Computed values

HSE03 gives hexagonal ZnSe a calculated band gap of 2.35 eV. As measured, it has a band gap of 2.79 eV (hexagonal).

DFT-LDA gives tetragonal KMgSb (No. 129) (biaxially strained by -4.5% in the (110) plane, cell otherwise fixed) a lowest optical phonon at the zone centre (negative if imaginary) of 78.41 cm⁻¹.

GGA-PBEsol predicts that orthorhombic H2Mg2SiO5 (No. 44) (+1% (001) biaxial strain) has a volume of 11.7 Å³/atom.

GGA-PBE gives ZrTi3O8 (C222) (+0.5% uniaxial strain along [010]) (remark: doubtful) a hole mass (harmonic mean over directions) of 2.694 m_e.